Calculated properties

4H-SiC (P6_3mc), complex formed by a P atom occupying a C lattice site and a C vacancy, 4H polytype, charge 0, spin 1/2, on the hexagonal site of C and the quasi-cubic site of C, about Cs symmetry, nucleus: C with 4 Si at 1.87 to 1.95 Å, 3.58 Å from the atom with the most spin, mean of 2 alike | HSE (remark: this charge is never the stable one) | isotropic ¹³C hyperfine coupling a: 22.6 MHz | axial ¹³C hyperfine coupling b (A∥ = a + 2b): 3.19 MHz | net spin on the atom (in its Voronoi cell): 0.032 electrons | net s spin on the atom (in its PAW sphere): 0.004 electrons | net p spin on the atom (in its PAW sphere): 0.017 electrons